## aqueous [WF5(H2O)]⁰/⁻ redox couple
ωB97M-V/SMD//B3LYP-D4 with 12 explicit outer waters results
remark: the method's mean absolute error on like measurements is 0.19 V; a species often fell apart among outer waters
E°_red (vs. SHE): -0.01 V

## atomic H adsorbed on Si-terminated CoSi2(111) precovered with 3.4 acac per nm², 1.49 nm² cell, acac: acetylacetonate
rev-vdW-DF2 results
remark: this method missed its lab check on clean surfaces; the surface itself rearranges; the layer rearranges into a lower form than its reference; the clean surface's cell may differ in width
change in adsorption energy relative to the clean surface (positive = weaker binding): 0.11 eV

## polar Pca2₁ phase of ZrO2 with 6.25 cat.% Ga and compensating vacancies on 1.56% of O sites, (111) epitaxial film, biaxial strain of +1%, alloy modelled by one Zr30Ga2O63 SQS, spatially uniform switching by oxygen transit through the metal planes, via Pbcm
r2SCAN results
remark: the same calculation in r2SCAN+rVV10 missed its lab check; real films switch at far lower fields
forward intrinsic coercive field (maximum-slope estimate from the switching path): 15.2 MV/cm
intrinsic coercive field from the maximum slope of the switching path, backward: 14.4 MV/cm

## bare wurtzite ZnO(10-10), C atom (in C5HF6O2; bonded to 3 F and C; one of 2 alike) of reacted hexafluoroacetylacetone (enol) (split into C5HF6O2 (on Zn) and H (on O)), coverage 0.75 per nm²
r2SCAN ΔSCF on r2SCAN+rVV10 geometries results
remark: not checked against measurements; other products may be lower
core-level shift of C 1s with respect to the C bonded to 3 F and C in gaseous hexafluoroacetylacetone, averaged over 2 such atoms: -1.51 eV
initial-state part of the C 1s shift (relative to C bonded to 3 F and C in gaseous Hhfac, a mean over 2 such atoms): -0.37 eV
final-state (screening) part of the C 1s shift (relative to C bonded to 3 F and C in gaseous Hhfac, a mean over 2 such atoms): -1.14 eV

## germanium vacancy near the interface of HfO2/SiO2 on Si0.5Ge0.5(001) coherently strained to Si, 1.7 Å deep in Si0.5Ge0.5, measured from interface 1 (upper (001) face of Si0.5Ge0.5 against SiO2), 4 Si neighbours
HISS results
remark: one site in one model; includes a wider rearrangement of the stack; the same calculation in HSE06 missed its lab check
trap energy ET − EV for the 0/-1 transition, with respect to the Si0.5Ge0.5 valence band: 0.42 eV

## substrate-free HfO2 film with a thickness of 6 cation layers, cut parallel to the (001) plane of the polar Pca21 crystal, c-axis polarization, 1×2 cell (52 Å²) containing 1 O vacancy and 1 Mg in place of Hf, the dopants in the outermost cation plane on the P+ side, with 2 OH⁻ adsorbed on P+ and 2 H⁺ on P−
r2SCAN on r2SCAN+rVV10 geometries results
remark: the same calculation in r2SCAN+rVV10 missed its lab check; the doped film is only metastable with the dopants in the middle; includes a lasting rearrangement of the host with the dopants in the middle; includes a rearrangement of a face with the dopants in the middle
ΔE_seg from the slab center, negative if favorable: -0.106 eV per Mg

## the gas-phase ion-pair formation e⁻ + Hf(OMe)4(NMe3) → Hf(OMe)4⁻ + NMe3⁺ + e⁻
ωB97M-V//ωB97X-D3(BJ) results
remark: not checked against measurements
thermodynamic threshold energy at 0 K: 9.31 eV

## germanium, substitutional Bi complexed with substitutional S (Bi_Ge–S_Ge), at the measured lattice, charge 0, spin 1/2, about Cs symmetry, nucleus: Ge with 4 Ge at 2.44 to 2.45 Å, 2.44 Å from the atom with the most spin, mean of 2 alike
PBEsol on HSE06 geometries results
remark: this charge is never the stable one; sensitive to the k-mesh
spin-up minus spin-down electron count in the atom's Voronoi cell: 0.055 electrons

## cubic perovskite strontium titanate, substitutional Co impurity at the Sr site (Co_Sr), using elemental reference phases for the atomic chemical potentials
r2SCAN with HSE06 band edges results
remark: not checked against measurements
formation energy with the Fermi level at midgap: 6.15 eV
defect charge state q (EF at midgap): 0.00 e

## hydroxylated α-cristobalite SiO2(101) (single silanols, 4.9 OH/nm²), reaction Y-O-H* + InMe3 → Y-O-InMe2* + CH4 (next cycle's ligand exchange; following O-H* + YCp3 → O-Y(C5H5)2* + CpH and then O-Y(C5H5)2* + H2O → O-Y(C5H5)(OH)* + CpH and then O-Y(C5H5)(OH)* + H2O → O-Y(OH)2* + CpH; the grafted Y is bonded to three O and one OH of the surface), 1.63 nm² supercell
transition-state theory on HSE06-D3(BJ)//r2SCAN+rVV10 results
remark: r2SCAN+rVV10 missed its lab check on barriers; a surface group had already gained or lost an atom, unlike in the equation; the reference surface relaxed to a lower form; the starting fragment isn't quite the equation's
log10 of the rate constant (s⁻¹) for reaction from the adsorbed state at 400 °C: 4.3

## MgO (Fm-3m), interstitial O, net spin 1 μB at charge -1 and 0 μB at charge -2
r2SCAN results
remark: one charge is never the lowest (negative U); the carrier changes its orbital on the way; one vibration describes it poorly; from an extrapolated curve; such barriers missed their lab check, and real ones can be far lower
ΔEb for hole capture, q = -2 (classical, from potential energy curves along the configuration coordinate): 1.14 eV

## monoclinic HfO2 (P21/c), In on Hf's site next to Nb on Hf's site, charge -1, spin 1/2, about C1 symmetry, nucleus: Nb with 7 O at 1.94 to 2.27 Å, part of the defect and with the most spin
r2SCAN on HSE06 geometries results
remark: transition-metal guests' couplings missed their lab check; much of the isotropic part may be the PAW potential's error; the PAW potential put a test molecule's isotropic part far off; the orbital term is left out, and may be large; in a test radical the isotropic part was over 25% off the all-electron value
isotropic HFCC of niobium-93: -270 MHz